Compound  Space group  System  Functional  Remark  Result
intermetallic La3Zn2Al  P4/mmm, #123  (110) facet, 7.8 Å thick film  r²SCAN  doubtful  density of electronic states g(E) within roughly 0.2 eV on either side of the Fermi level 0.771 states/eV per atom
manganese boride (Mn3B2)  P4/mbm, #127  (101) facet, 7.7 Å thick film  GGA-PBEsol  -  magnetic moment 0.67 μB/atom
intermetallic ScAgGa  P31m, #157  copper-for-silver substitution (Cu_Ag) (next to 3 Ga and 6 Sc), substituted fraction x = 1/9  r2SCAN+SOC  doubtful: it includes the strain energy of another functional's geometry  substitution energy E_sub -0.22 eV
titanium cobalt silicide (TiCoSi)  P-62m, #189  indium-for-titanium substitution (In_Ti), substituted fraction x = 1/9  DFT-LDA  doubtful: it includes the strain energy of another functional's geometry  substitution energy E_sub 2.91 eV